Task: estimate the DFT (LDA) result for antipolar orthorhombic (Pbca) ZrO2 with uncompensated vacancies on 1.56% of the O sites (clamped to the polar phase's (111) plane at 0% biaxial strain, in its own lowest orientation, Zr32O63 cell) (remark: not checked against measurements).
Answer: energy above the polar Pca2_1 film -14.2 meV per formula unit

Task: estimate the HSE06 on r2SCAN geometries result for an In atom (bonded to 4 O; to 5 O without the defect; 2.24 Å from the defect) at an O vacancy (charge 0; the missing O was bonded to 4 In; nearest metals In at 1.4 Å, In at 2.1 Å, In at 2.2 Å, In at 2.5 Å and In at 3.8 Å) in amorphous phase of In-Ga-Zn-O with 10:1:1 cation stoichiometry (remark: such values missed their lab check, which had only other elements; a learned potential made the glass; it may ionize in a larger cell).
Answer: ¹¹⁵In NQCC (C_Q) -94 MHz

Q: What does rev-vdW-DF2 give for an ordered monolayer of the carboxylic acid C12H25NO2 (R-COOH → RCOO* + ½ H2, R = 11-aminoundecyl) on clean tungsten (110) surface (remark: not checked against measurements; a small difference, which magnifies errors; at one density or more, a carboxylate has bent over, and binds through its carbon too)?
A: The reaction energy per additional molecule as coverage goes from 3.54 to 4.04 nm⁻² (negative if favourable) is -2.3 eV and the reaction energy per additional molecule as coverage goes from 4.04 to 4.72 nm⁻² (negative if favourable) is -3.6 eV.

Q: What does rev-vdW-DF2 give for the elementary step SiCl₂OC(CH₃)(CHC(CH₃)(O))* → SiClOC(CH₃)(CHC(CH₃)(O))* + Cl* over the Co/Si-terminated CoSi₂(110) slab (remark: this method missed its lab check)?
A: The forward activation barrier from the adsorbed reactant is 0.22 eV.

Task: estimate the r2SCAN+rVV10 result for aniline adsorbed on bare 4H-SiC(11-20) (molecular adsorption, coverage 0.93 nm⁻²) (remark: this method missed its lab check).
Answer: adsorption energy E_ads (negative = exothermic) -4.49 eV

Q: What does DD-RSH-CAM give for the gold interstitial in cubic BAs [F4̄3m] (remark: a lower state may be missing; a charge may not be stable; this method missed its lab check on levels)?
A: The zero-phonon line energy E_ZPL for capture of a hole by the defect with charge 0 is 1.35 eV.

Q: What does DFT-r2SCAN give for a complex of added chlorine and a trivalent silicon center (back-bonded to three C) near the interface in structural model 2 of SiO₂-covered polar-face 4H-SiC (depth 0.8 Å in the 4H-SiC, SiO₂ on Si-face (0001), interface 1) (remark: one site in one model; the site was built around H, so may be tight; a lower structure may be missing; not checked against measurements)?
A: The passivation energy (negative if exothermic) relative to molecular Cl₂, for E_F at the 4H-SiC mid-gap is -1.47 eV and the defect passivation reaction energy from HCl evolving 1/2 H₂, exothermic negative, E_F at midgap of 4H-SiC is -0.50 eV.

Q: What does r2SCAN on HSE06 geometries give for Pt on C's site in C [Fd-3m] (charge -1, spin 3/2, about Td symmetry, nucleus: C with 4 C at 1.49 to 1.56 Å, 2.59 Å from the atom with the most spin, mean of 12 alike) (remark: in a test radical the isotropic part was over 25% off the all-electron value)?
A: The ¹³C Fermi contact term a is -1.82 MHz and the b(¹³C) (where A∥ = a + 2b) is 0.44 MHz.

Q: What does RPBE//rev-vdW-DF2 give for Al(N(CH3)2)2(iPr-amd) adsorbed on Al/Cu-terminated η2-CuAl(001) (axes b < c < a) (iPr-amd: N,N'-diisopropylacetamidinate) (remark: the same calculation in rev-vdW-DF2 missed its lab check)?
A: The E_ads (negative if bound) is -0.36 eV and the formation energy (reference phases: Al(s), CH₄(g), NH₃(g), H₂(g)) is 11.36 eV.

Task: estimate the r2SCAN with a full core hole result for an O atom (of a hydroxyl; neighbours Zn at 2.03 Å (which has 4 O), Zn at 2.07 Å (4 O), In at 2.33 Å (6 O); H at 0.965 Å; 0.97 Å from the defect) at interstitial H (charge +1; as a hydroxyl; nearest metals Zn at 2.6 Å, Zn at 2.6 Å, Zn at 2.7 Å, In at 2.9 Å and Ga at 3.1 Å) in amorphous InGaZnO4 (cooled at 270 K/ps) (1 eV broadening, energy scale calibrated to ZnO's measured peak) (remark: such values missed their lab check; a learned potential made the glass).
Answer: oxygen K-edge photoabsorption onset (defined by σ reaching 0.25 Mb) 533.18 eV, absorption-weighted mean photon energy ⟨E⟩ at the O K edge from 528 to 548 eV 539.33 eV, photon energy of the 1st of 3 absorption maxima at the oxygen K edge 535.6 eV, position of the 2nd of 3 oxygen K-edge absorption peaks 541.3 eV and O K-edge XANES peak position (peak 3 of 3) 544.8 eV

Q: What does r2SCAN+rVV10//rev-vdW-DF2 give for AlI on Al/Co-terminated CoAl(110) with 5.5 preadsorbed P atoms/nm² (surface cell area 0.91 nm²) (remark: the same calculation in rev-vdW-DF2 missed its lab check on clean surfaces; the energy of spin polarization is rev-vdW-DF2's; the program warned about an electronic state; the slab's lower magnetic state isn't used)?
A: The E_ads (negative if bound) is -3.46 eV and the change in adsorption energy relative to the clean surface (positive = weaker binding) is 0.15 eV.

Task: estimate the optB88-vdW//rev-vdW-DF2 result for the reaction HI* → H* + I* on Mo(110) precovered with 1.7 C6H6 per nm² (1.75 nm² cell) (remark: the same calculation in rev-vdW-DF2 missed its lab check on clean surfaces' barriers; any barrier to entering the layer is left out).
Answer: TS energy vs. gas-phase reactant -0.87 eV

Q: What does r2SCAN+rVV10 give for a free-standing (011) slab of polar orthorhombic (Pca21) Hf₀.₅Zr₀.₅O₂ with 8 cation layers (polar c axis, alternate Hf and Zr layers, under -3% biaxial strain, OH⁻/H⁺ capping, 1 of each per 35 Å² cell, OH⁻ on the positive face and H⁺ on the negative face) (remark: not checked against measurements; the bare film is only metastable; it may have no barrier to the lower form; sensitive to the arrangement of H; only metastable)?
A: The IE shift vs. bare film (from bulk E_v, avg. of both faces) is -0.45 eV.

Task: estimate the ωB97X-D3(BJ) result for the gas-phase oxidative addition of CH₃CH₂I to Pt(PF₃)₃ to form Pt(C₂H₅)I(PF₃)₃ (remark: the path may end in a higher isomer of the product).
Answer: Hirshfeld charge on Pt in the product 0.15 e

Task: estimate the rev-vdW-DF2 result for an ordered monolayer of C6H6O (R-OH → RO* + H*, R = phenyl, H* on a surface anion) on clean monoclinic ZrO₂(001) (molecules packed at 2.48 per nm², 2 to a cell) (remark: this kind of calculation missed its lab check; such tilts were far too large).
Answer: avg. tail tilt vs. surface normal 5 degrees

Task: estimate the HISS result for Ir on Si's site in zinc-blende SiGe [F-43m] (an ordered alloy, net spin 0 μB at charge +1 and 1 μB at charge 0) (remark: such values missed their lab check).
Answer: PL FWHM (0 K, electron capture, initial charge +1) 0.10 eV and luminescence band width at 0 K for capture of a hole by the defect with charge 0 0.10 eV

Task: estimate the r2SCAN molecular dynamics result for one impact of a neutral 25 eV Ar atom on initially bare Ru(0001) after adding 15.9 O per nm² (normal incidence, impact parameter 0.79 Å to O (1.2 Å above the top) and 0.77 Å to Ru (at the top), slab at 0 K) (remark: one trajectory, not a mean).
Answer: maximum depth d_max of Ar below the topmost host atom (negative above it) -1.67 Å, nearest approach of the impinging particle to any oxygen atom 1.59 Å, nearest approach of the impinging particle to any ruthenium atom 1.85 Å, maximum Ru recoil energy in the slab 3.46 eV and maximum O recoil energy in the slab 4.01 eV

Task: estimate the optB88-vdW on rev-vdW-DF2 geometries result for an ordered monolayer of the phosphonic acid C8H19O3P (R-PO(OH)2 → RPO3* + H2, R = octyl) on clean platinum (111) surface (molecules packed at 5 per nm², 1 to a cell) (remark: this kind of calculation missed its lab check; such changes were mostly too negative; noisy by about 0.05 eV).
Answer: work function difference (coated minus uncoated) -1.70 eV

Q: What does DFT-PBEsol give for the band of the O-H stretch of hydrogen-bonded OH bonded to two Al and Ru (the lower in wavenumber of 2 such; one mode per cell) at the reacting site after the step O-H* + RuCp2 → O-Ru(C5H5)* + CpH on hydroxylated α-Al2O3(0001), with 15.3 bridging OH per nm² (1.4 nm² cell) (remark: not checked against measurements; the product may have lower forms)?
A: The IR intensity per cell with the field normal to the surface is 12 km/mol.

Task: estimate the r2SCAN+rVV10 result for Pd_4 cluster adsorbed on Ti(0001) (most favorable adsorption geometry found, cluster unreacted with the surface) (remark: this method missed its lab check; a larger cell may hold a lower, longer shape; the slab's magnetism may be an artefact; this method wrongly makes the bulk metal magnetic).
Answer: energy per metal atom referenced to the bulk phase of the metal -0.78 eV

Q: What does r2SCAN on HSE06 geometries give for an indium–niobium defect pair (In_Hf–Nb_Hf) in monoclinic HfO₂ [P2₁/c] (charge +1, spin 1/2, about C1 symmetry, nucleus: O with 2 Hf at 2.14 to 2.23 Å and 1 In at 2.21 Å, with the most spin) (remark: in a test radical the isotropic part was over 25% off the all-electron value)?
A: The ¹⁷O A_iso is -84.4 MHz and the anisotropic ¹⁷O hyperfine coupling constant b (A∥ = a + 2b) is -106 MHz.

Q: What does optB88-vdW//rev-vdW-DF2 give for SiH₂CH₃ on Cp-covered NiSi(111) (mixed Ni/Si termination, initially 1.9 Cp ligands per nm²) (surface cell area 1.54 nm²) (remark: the same calculation in rev-vdW-DF2 missed its lab check on clean surfaces)?
A: The formation energy (gas-phase references: CH₄, SiH₄, H₂) is -0.84 eV.

Task: estimate the DFT-r2SCAN result for an O atom (bonded to 1 Ga and 2 Zn; to 1 Ga and 3 Zn without the defect; 2.85 Å from the defect) at an O vacancy holding two H (charge 0; as two H on metals; the missing O was bonded to 1 Ga and 3 Zn; nearest metals Ga at 1.8 Å, Zn at 2.0 Å, Zn at 2.7 Å, Zn at 2.8 Å and Zn at 3.1 Å) in amorphous Ga-Zn-O with Ga:Zn = 1:5 (remark: not checked against measurements; a learned potential made the glass; with the core hole its sign may differ).
Answer: initial-state O 1s core-level shift (CLS) from the mean O binding energy in the defect-free film -0.21 eV and O 1s binding energy shift in the initial-state approximation, relative to the same atom without the defect -0.09 eV

Q: What does HSE06-D3(BJ)//r2SCAN+rVV10 give for the etch step (*Ge)(*GeH)2GeH + CF2(g) → (*Ge)(*GeH)GeH-CF2-*GeH (CF2 inserting into the Ge-Ge chain bond) on slab of Ge(110) whose top-layer atoms are each capped with one H (1.36 nm² surface cell) (remark: its k-points omit Γ, so the gap may be too wide)?
A: The calculated thin-slab bandgap (before the etch step, surface states included) is 2.47 eV, the pre-reaction highest occupied energy level of the slab with respect to vacuum is -5.13 eV, the lowest unoccupied level of the slab relative to the vacuum level before reaction is -2.66 eV, the calculated electronic band gap of the thin slab in the transition structure, with surface states included is 1.94 eV and the calculated band gap of the thin slab with adsorbed products, including surface states is 2.46 eV.

Task: estimate the r2SCAN on HSE06 geometries result for a germanium–sulfur defect pair (Ge_Si–S_Si) in c-Si (charge +1, spin 1/2, about C3v symmetry, nucleus: Si with 3 Si at 2.35 Å and 1 Ge at 2.36 Å, 2.36 Å from the atom with the most spin, mean of 3 alike).
Answer: spin density integrated over the atom's Voronoi cell 0.017 electrons

Task: estimate the HSE06 on r2SCAN geometries result for an In atom (bonded to 5 O and 1 H; to 5 O without the defect; 2.22 Å from the defect) at an O vacancy with one H 2.9 Å away (charge -1; as H on metal; the missing O was bonded to 2 In, 1 Ga and 1 Zn; the metals nearest to the vacant site are Ga at 1.4 Å, In at 2.0 Å, In at 2.2 Å, Zn at 2.4 Å and Ga at 3.2 Å) in amorphous phase of In-Ga-Zn-O with 3:1:1 cation stoichiometry (remark: such values missed their lab check, which had only other elements; a learned potential made the glass; the structure isn't a minimum in HSE06; it may ionize in a larger cell; metals trap two of the electrons, and in HSE06 such forms are almost never as stable as charge +1).
Answer: ¹¹⁵In NQCC (C_Q) 252 MHz

Task: estimate the r2SCAN on HSE06 geometries result for Ag on Sn's site in rutile SnO2 [P42/mnm] (charge 0, spin 1/2, about C2h symmetry, nucleus: Sn with 6 O at 2.05 to 2.09 Å, 3.71 Å from the atom with the most spin, mean of 2 alike).
Answer: spin density integrated over the atom's Voronoi cell 0.000 electrons

Q: What does a collision-limit estimate on r2SCAN-D4//PBE0-D3(BJ) give for the gas-phase reaction Cr(CO)5(CNMe) → Cr(CO)4(CNMe) + CO (CNMe: methyl isocyanide) (remark: not checked against measurements)?
A: The upper limit of log10 k∞ (k∞ in s⁻¹) at 200 °C is -1.7, the upper limit of log10 k∞ (k∞ in s⁻¹) at 300 °C is 1.9 and the upper limit of log10 k∞ (k∞ in s⁻¹) at 400 °C is 4.4.

Task: estimate the DFT-r2SCAN result for a Ga atom (bonded to 4 O; 2.80 Å from the defect) at an O vacancy (charge 0; the missing O was bonded to 3 In and 1 Ga; nearest metals In at 1.7 Å, In at 2.3 Å, Ga at 2.5 Å, Ga at 2.8 Å and In at 2.8 Å) in amorphous In-Ga-Zn oxide (In:Ga:Zn = 2:3:1) (remark: such values missed their lab check; a learned potential made the glass; the sign means little, as η is near 1).
Answer: NQCC C_Q for Ga-71 -20.4 MHz and EFG asymmetry parameter η 0.98

Q: What does HSE06 on r2SCAN geometries give for a Zn atom (bonded to 4 O; 3.90 Å from the defect) at an O vacancy holding one H (charge +1; as H on metal; the missing O was bonded to 2 Ga and 2 Zn; nearest metals Zn at 1.8 Å, Ga at 1.9 Å, Ga at 2.4 Å, Zn at 2.4 Å and Ga at 3.5 Å) in amorphous In-Ga-Zn oxide (In:Ga:Zn = 1:3:6) (remark: such values missed their lab check; a learned potential made the glass)?
A: The C_Q (e²qQ/h) of ⁶⁷Zn is -28.3 MHz.

Task: estimate the ωB97M-V/SMD//B3LYP-D4 result for the aqueous cleavage of the Hf-N bond of HfF3-NHHf(OH)3 (a cluster model of the oxidised surface of a nitride of Hf) by HF with H3O⁺ (3 further explicit waters, etchant at 1 mol/L, its parts already together, a path on which the metal first binds the new group) (remark: this method missed its lab check; the change with temperature is unreliable; the metal has fewer neighbors than in many solids, so may react far more easily than its film; the metal may hold too few waters; ωB97M-V's barriers on metals are below measured ones; forms with a further bridge, which can be much lower, were left out).
Answer: Gibbs free energy barrier at 80 °C (largest rise from the reactants or any preceding minimum) 47.8 kJ/mol and log10 of the per-bond transition state theory rate in s⁻¹ at 80 °C with 1 M preformed etchant complex 5.8

Q: What does PBEsol ΔSCF on r2SCAN+rVV10 geometries give for a surface O atom (bonded to H and 3 Mg, and to Ti of the adsorbate; 0.2 Å above the adsorbate-free surface's top heavy atom; one of 2 alike) beside the adsorbed product of the step O-H* + TiCl4 → O-TiCl3* + HCl on hydroxylated MgO(111) (13.1 bridging OH/nm²) (adsorbate coverage of 1.09 per nm²) (remark: its lab check passed, but had no case like this; the product may have lower forms)?
A: The BE(O 1s) relative to E_vac of the surface prior to adsorption (single-line experimental calibration) is 534.40 eV and the ΔBE(O 1s) vs. the substrate peak is 2.03 eV.